First-principles data

Q: What does DFT (r2SCAN) give for H6 Os1 Th1 [R-3m] (+1% (10-10) biaxial strain)?
A: The elastic strain energy is 1.134 meV atom⁻¹ and the mean in-plane stress σ∥ (positive = tensile) is 2.064 GPa.